[DFT-HSE06] monoclinic Sr2TaNbO7 (Cm, No. 8), under biaxial strain of -3% in the (001) plane: calculated bandgap energy = 5.85 eV
[DFT-r2SCAN] orthorhombic CsRbNa2Ti2O6 (Amm2, No. 38), uniaxial [100] strain of +3.6%, laterally clamped (remark: without LO-TO splitting): maximum zone-center phonon frequency (no LO-TO splitting) = 808 cm^-1